Computed values

ordered Ge0.3Si0.7 (P1), neutral H_i, germanium-rich, 30 atoms/cell
functional: MACE-MPA-0 (machine-learned potential)
formation energy: 1.02 eV

ordered Mg0.5Zn0.5Br2 (P2/m)
functional: PBE+D3(BJ)
remark: without LO-TO splitting
highest zone-center phonon frequency: 284 cm⁻¹

ordered Sn0.5Si0.5 (P6_3mc)
functional: GGA-PBEsol
highest zone-centre vibration of the computed cell: 344.4 cm⁻¹

C15 CaNi2 (Fd-3m), neutral Ca_Ni, calcium-rich, 24 atoms/cell
functional: PET-MAD-S 1.6 (machine-learned potential)
formation energy: 2.29 eV

W2MoS6 (Cm)
functional: HSE06@PBE
computed smallest direct gap: 2.168 eV

Al2PN (P-4m2)
functional: LAK
volume: 15.0 Å³ per atom

GeSb2STe3 (R3m)
functional: LDA+SOC
remark: doubtful: it includes the strain energy of another functional's geometry
formation energy: -0.14 eV per atom

HfZrTiN3 (P3m1)
functional: SCAN
density of states within about 0.4 eV of the Fermi level: 0.341 states/eV per atom